Simulation summary

| crystal | space group | system | functional | remark | result |
|---|---|---|---|---|---|
| tetragonal InMnSn | P4/nmm, No. 129 | - | HSE06 | - | net moment 1.4 μB per atom |
| tetragonal LiY₂Ag | P4/mmm, No. 123 | - | PET-MAD-S 1.6 (machine-learned potential) | - | elastic constant C44 25.47 GPa; Poisson's ratio (Hill average) 0.285; longitudinal speed of sound in a polycrystal 3.807 km/s; transverse speed of sound in a polycrystal 2.087 km/s; elastic Debye temperature 238.3 K |
| rhombohedral Ta₂ZnGa₃ | R3̄m, No. 166 | - | PBEsol | - | density of states within about 0.2 eV of the Fermi level 0.232 states/eV per atom; shear modulus (Hill average) 90.66 GPa; Young's modulus (Hill average) 230.4 GPa; elastic constant C11 276.1 GPa; elastic constant C12 109.9 GPa; elastic constant C13 105.8 GPa |
| monoclinic Zn₂F₃I | Cm, No. 8 | - | LDA | doubtful | hole mass (harmonic mean over directions) 1.333 m_e |
| monoclinic Au₂HfCl₂Br₄ | C2/m, No. 12 | - | r2SCAN | doubtful: two programs disagree under PBEsol | mean distance to the nearest neighbour 2.420 Å; lattice constant a 10.79 Å; lattice constant c 7.398 Å |
| orthorhombic TiSnO₄ | Pmma, No. 51 | superlattice period 2 + 2 | PBEsol | - | volume 13 Å³ per atom |
| tetragonal BeHgZn₂Te₄ | I4̄, No. 82 | - | PBEsol | - | hole mass (harmonic mean over directions) 0.180 m_e; shear modulus (Hill average) 23.72 GPa; Young's modulus (Hill average) 61.51 GPa; elastic constant C11 71.22 GPa; elastic constant C12 39.86 GPa |
| YPtP2 | I-4m2 | - | r2SCAN | - | resistivity from phonons at 300 K (in the basal plane) 32.01 μΩ cm; resistivity from phonons at 300 K (along c) 26.19 μΩ cm; electron-phonon coupling constant λ 0.624; electrons' mean free path at 300 K 6.138 nm |
| Mg2SeTe | R-3m | +0.5% uniaxial strain along [1-100] | PBEsol | - | lowest optical phonon at the zone centre (negative if imaginary) 76.81 cm⁻¹; mean lattice thermal conductivity at 300 K 2.664 W/(m K); lattice thermal conductivity across the c axis at 300 K 2.482 W/(m K); lattice thermal conductivity along the c axis at 300 K 3.029 W/(m K); mean lattice thermal conductivity at 300 K with a single isotope of each element 2.699 W/(m K) |
| tetragonal FePd₃ | P4/mmm, No. 123 | - | PBEsol | - | volume 14 Å³ per atom |
| rhombohedral Be₃ZnS₂Se₂ | R3m, No. 160 | - | PBEsol | - | lowest optical phonon at the zone centre (negative if imaginary) 58.89 cm⁻¹; mean electronic relative permittivity 6.026; long-wavelength refractive index (mean over directions) 2.455; birefringence (extraordinary less ordinary index) 0.018 |
| tetragonal FeCu₄S₄ | I4̄2m, No. 121 | +2% axial strain in the [001] direction | r2SCAN | without LO-TO splitting | top optical phonon 365 cm⁻¹ |
| CsRb3K2As2 | P3m1 | -1% uniaxial strain along [0001] | rev-vdW-DF2 | - | density of states within about 0.2 eV of the Fermi level 0.678 states/eV per atom |
| BaIn2Se2Te2 | Cccm | - | HSE06 | - | calculated band gap 2.3 eV |
| tetragonal Hf₂Pt₂TlSb | I4̄2d, No. 122 | - | r2SCAN | doubtful | mean electron mass 0.71 electron masses |
| monoclinic ZnHg₃S₂Se₂ | C2, No. 5 | - | r2SCAN | - | density 7.137 g/cm³; mean distance to the nearest neighbour 2.456 Å; lattice constant a 13.15 Å; lattice constant b 5.925 Å; lattice constant c 5.919 Å; β of the conventional cell 116.2 ° |
| rhombohedral Ru₂Pt | R32, No. 155 | - | WC | - | density of states within about 0.2 eV of the Fermi level 1.131 states/eV per atom |
| orthorhombic MgCdSSe | Pmm2, No. 25 | - | r2SCAN+rVV10 | - | energy of formation -1.2 eV per atom |
| monoclinic AlB₃N₄ | Cm, No. 8 | +1.6% axial strain in the [100] direction | r2SCAN+rVV10 | - | volume 9 Å³ per atom |
| tetragonal AlB₄N₅ | I4̄m2, No. 119 | under an applied pressure of 7.5 GPa | GFN1-xTB (tight binding) | - | calculated band gap 4.0 eV |
| tetragonal HfZn | P4/mmm, No. 123 | at the lattice parameters of TiZn | r2SCAN | - | resistivity times mean free path, ρλ (in the basal plane) 6.874 10⁻¹⁶ Ω m²; resistivity times mean free path, ρλ (along c) 13.65 10⁻¹⁶ Ω m² |
| triclinic AlGa₃O₄ | P1, No. 1 | - | B3LYP | doubtful: it includes the strain energy of another functional's geometry | energy of mixing from GaO and AlO in the Imm2 structure -30.33 meV/atom |
| triclinic Li₂MgSnSe₃S | P1, No. 1 | - | optB88-vdW | - | energy of formation -1.1 eV per atom |
| tetragonal MnPt₄ | I4/m, No. 87 | - | r2SCAN | - | lattice constant a 6.202 Å; lattice constant c 3.950 Å; density 18.26 g/cm³; mean distance to the nearest neighbour 2.751 Å; mean distance from Mn to its 12 nearest neighbours 2.778 Å |